Simulation summary

formula  system  functional  proportion of the vibrational mode's kinetic energy localised on the hydrogen of the defect  tilt of the defect H atom's oscillation direction away from the c-axis [degrees]
4H-SiC  Cl-H pair (Cl_C–Hᵢ), 4H polytype, charge 0, Cs symmetry, local vibrational mode: the 2nd highest of 3, a bend or wag of H across its bond to Si  r2SCAN meta-GGA  0.94  90